DD-PBE0 on HSE06 geometries gives the tantalum-vacancy pair (Ta_{Hf}–Va_{O}) in ordered Hf0.5Zr0.5O2 [Pc] (polar orthorhombic phase, Hf and Zr in alternate (001) planes, charge -2, spin 1/2, on the O site with 1 Hf and 2 Zr at a mean 2.11 Å, about C1 symmetry, nucleus: Ta with 5 O at 2.04 to 2.38 Å and 1 Zr at 2.83 Å, part of the defect and with the most spin) (remark: transition-metal guests' couplings missed their lab check; much of the isotropic part may be the PAW potential's error; the PAW potential made test molecules' isotropic parts too large; the orbital term is left out, and may be large; the isotropic part lacks core polarization) a ¹⁸¹Ta isotropic hyperfine constant a of -157 MHz.
HSE06 gives Ta on Al's site in alpha-Al2O3 [R-3c] (charge 0, spin 1, about C3 symmetry, nucleus: Ta with 6 O at 2.04 to 2.12 Å, part of the defect and with the most spin) (remark: transition-metal guests' couplings missed their lab check; much of the isotropic part may be the PAW potential's error; the PAW potential made test molecules' isotropic parts too large; the orbital term is left out, and may be large; the isotropic part lacks core polarization; in a test radical the isotropic part was over 25% off the all-electron value) a ¹⁸¹Ta isotropic hyperfine constant a of -485 MHz.
HSE06 predicts that tantalum incorporated on the gallium sublattice (Ta_{Ga}) in cubic GaP (charge 0, spin 1, about Td symmetry, nucleus: Ta with 4 P at 2.42 to 2.43 Å, part of the defect and with the most spin) (remark: transition-metal guests' couplings missed their lab check; much of the isotropic part may be the PAW potential's error; the PAW potential made test molecules' isotropic parts too large; the orbital term is left out, and may be large; the isotropic part lacks core polarization; in a test radical the isotropic part was over 25% off the all-electron value) has a ¹⁸¹Ta isotropic hyperfine constant a of -145 MHz.
DD-PBE0 on HSE06 geometries predicts that the magnesium-tantalum pair (Mg_{Hf}–Ta_{Hf}) in o-HfO2 [Pca2_1] (charge 0, spin 1/2, about C1 symmetry, nucleus: Ta with 7 O at 1.86 to 2.22 Å, part of the defect, 3.49 Å from the atom with the most spin) (remark: transition-metal guests' couplings missed their lab check; this charge is never the stable one; the PAW potential made test molecules' isotropic parts too large; the electron may be partly the host's own; the isotropic part lacks core polarization) has a ¹⁸¹Ta isotropic hyperfine constant a of -0.59 MHz.
HSE06 predicts that Ta on Zr's site next to Y on Zr's site in monoclinic ZrO2 [P21/c] (charge +1, spin 1/2, about C1 symmetry, nucleus: Ta with 7 O at 1.91 to 2.23 Å, part of the defect, 3.71 Å from the atom with the most spin) (remark: transition-metal guests' couplings missed their lab check; the PAW potential made test molecules' isotropic parts too large; the isotropic part lacks core polarization; in a test radical the isotropic part was over 25% off the all-electron value) has a ¹⁸¹Ta isotropic hyperfine constant a of -3.02 MHz.